Computed values

trigonal ZrIBr (P31m), gap: HSE06, wavelength: 589, thickness: 500 by r²SCAN with independent particles and HSE06's gap, at long wavelengths => long-wave refractive index by independent particles 2.71, long-wave birefringence by independent particles 0.689